Calculations on TlSe-type In₀.₅Ga₀.₅Te (under uniaxial strain of +3% in the [100] direction) with TM yield a computed electronic band gap of 0.00 eV.
With RPA@r²SCAN, we obtain for Mg2TaS3 (P-3m1) an E_f of -1.28 eV atom⁻¹.
Calculations on In6TaVO8 (Pmm2) (+1.6% biaxial strain in the (001) plane, other dimensions held) with DFT (PBEsol) yield a ΔE vs. the undeformed cell of 2.028 meV atom⁻¹ and a mean in-plane stress σ∥ (positive = tensile) of 1.324 GPa.
With hybrid DFT (HSE06), we obtain for the uranium nickel phosphide UNi₂P₂ (No. 139) (under uniaxial strain of +2.25% in the [110] direction) a magnetic moment of 0.48 μB per atom.
Calculations on the Gd-Zn-Ga compound Gd₉ZnGa₂ (No. 65) with SevenNet-0 (machine-learned potential) yield an incompressibility of 42 GPa.
With DFT (PBEsol), we obtain for Rb₂GeClBr₅ (No. 107) (+1.6% (001) biaxial strain) (remark: doubtful) a reciprocal of the direction-averaged inverse hole effective mass of 1.076 m0.
Calculations on the Fe-Al compound Fe₂Al (No. 164) with DFT (PBEsol) yield a magnetic moment of 1.38 μB per atom.
Calculations on Ag₅SbO₄Te (No. 129) with DFT (r2SCAN) (remark: doubtful: two programs disagree under PBEsol) yield an E_f of -0.55 eV atom⁻¹.
Calculations on Ta3Al4 (I4/mmm) with PET-OMAD-S (machine-learned potential) (remark: without LO-TO splitting) yield a highest phonon wavenumber at q = 0 (without LO–TO splitting) of 320 cm⁻¹.
With DFT (PBEsol), we obtain for PtPd2Al (P4/mmm) (on the lattice of PtPd2In) an incompressibility of 127 GPa.
Calculations on carbon ditelluride (No. 136) (at a pressure of 2 GPa) with hybrid DFT (HSE06) yield a computed electronic band gap of 0.76 eV.
With MACE-MPA-0 (machine-learned potential), we obtain for Ag3TaS3Te (R3m) a lowest Γ-point phonon frequency excluding acoustic modes (imaginary reported as negative) of 30.11 cm⁻¹.
With MS0, we obtain for the Mg-Ag-Ga compound Mg₅Ag₆Ga (No. 71) a computed electronic band gap of 0.00 eV.
Calculations on Rb2ReF6 (P-3m1) with DFT (PBEsol) yield a magnetic moment of 0.33 μB per atom.
Calculations on ordered Mg₀.₂₅Zn₀.₇₅S₀.₅Se₀.₅ (No. 35) with HLE17 yield a reciprocal of the direction-averaged inverse hole effective mass of 0.531 m0.
With DFT (PBEsol), we obtain for ZrNi₃Ge₂Si₂ (No. 6) (+3.6% shear, axes [010] and [100]) a mean density of states in a window of roughly ±0.2 eV centred on EF of 0.423 states/eV per atom, a ΔE vs. the undeformed cell of 3.402 meV atom⁻¹ and a stress in shear of 2.210 GPa.